Task: estimate the r2SCAN+rVV10 result for SrNi$_{2}$Ge$_{2}$ in I4/mmm.
Answer: density of states within about 0.2 eV of the Fermi level 0.597 states/eV per atom

Task: estimate the DFT (PBE) result for S at the P position (site 2 of 4) in ordered Ga$_{0.2}$Al$_{0.8}$P$_{0.8}$As$_{0.2}$ in Cm (1 of 12 replaced).
Answer: lattice constant a 13.01 Å, lattice constant b 3.934 Å, lattice constant c 9.581 Å, mean distance from the doped site to its 4 nearest neighbours 2.449 Å and change in volume per atom -0.522 %

Q: What does r2SCAN meta-GGA give for NbMoCr$_{2}$Al$_{2}$C$_{2}$ in P3m1 (remark: doubtful: the average over energy may be far from the value at the Fermi level itself, and can even change the other way)?
A: The density of states within about 0.4 eV of the Fermi level is 0.592 states/eV per atom.

Q: What does PET-OMat-S (machine-learned potential) give for Bi at the Nb position (3-fold site) in Ta$_{2}$NbN$_{3}$ in P3 (1 of 6 replaced)?
A: The substitution energy is 5.09 eV.

Q: What does DFT (PBEsol) give for the (110) surface of HfSnS4 in Imma (7.7 Å film)?
A: The mean distance to the nearest neighbour is 2.439 Å, the distance between the film's outermost nuclei is 5.893 Å and the shortest distance between two atoms is 2.400 Å.

Task: estimate the MACE-MPA-0+D3(BJ) (machine-learned potential) result for CdMnSe$_{2}$ in R3m.
Answer: shear modulus (Hill average) 10.58 GPa, Young's modulus (Hill average) 29.39 GPa, elastic constant C11 66.77 GPa, elastic constant C12 40.53 GPa, elastic constant C13 31.23 GPa and elastic constant C33 59.80 GPa

Task: estimate the DFT (PBE) result for a (100) film of Pt2GeSi (about 8 Å thick ({110} on the underlying tetragonal axes), with Pd for the outermost Ge).
Answer: work function 4.97 eV

Task: estimate the DFT (PBEsol) result for the (001) surface of PaC2 in I4/mmm (9.1 Å film).
Answer: work function 4.52 eV

Q: What does DFT (PBEsol) give for a neutral H interstitial in KTiO3 in Pmm2 (30-atom cell, from the pure elements)?
A: The formation energy is -2.35 eV.

Q: What does optB88-vdW give for a free-standing 2D crystal of 3R-WS$_{2}$ in R3m (1L)?
A: The computed smallest direct gap is 1.831 eV.
When bulk WS2 (3R, R3m) is measured, the smallest direct gap is 2.06 eV (77 K, A exciton transition energy, exciton binding not added).

Task: estimate the DFT (PBEsol) result for a neutral Si vacancy (next to 4 Ge) in Ge7Si5 in P1 (36-atom cell).
Answer: mean outward shift of the defect site's first shell of neighbours -0.357 Å and largest shift of a host atom 0.547 Å

Q: What does DFT (PBEsol) give for a neutral Zr monovacancy (next to 2 C and 4 N) in Zr$_{4}$CN$_{3}$ in Pm$\bar{3}$m (32 atoms per supercell)?
A: The mean outward shift of the defect site's first shell of neighbours is 0.076 Å and the largest shift of a host atom is 0.077 Å.

Task: estimate the DFT-LDA result for Sn$_{3}$PbSe$_{4}$ in Pm$\bar{3}$m.
Answer: shear modulus (Hill average) 32.64 GPa, Young's modulus (Hill average) 83.36 GPa, elastic constant C11 157.5 GPa, elastic constant C12 14.63 GPa, elastic constant C44 18.12 GPa and Poisson's ratio (Hill average) 0.277

Q: What does PET-OMat-S (machine-learned potential) give for a (11$\bar{2}$0) slab of NbAl in P$\bar{6}$m2 (8.8 Å slab)?
A: The surface energy is 1.68 J/m².

Task: estimate the DFT (PBE) result for a (010) slab of TiV$_{3}$O$_{8}$ in Immm (9.7 Å slab).
Answer: surface energy 0.35 J/m²

Task: estimate the r2SCAN meta-GGA result for Au at the Ag position (site 2 of 5) in Ag$_{5}$CuSn$_{2}$ in Pm (ε$_{biaxial}$ = +0.8%, strain plane (001) in the ordered-cell basis, Au doping level 20%).
Answer: density of states within about 0.4 eV of the Fermi level 0.263 states/eV per atom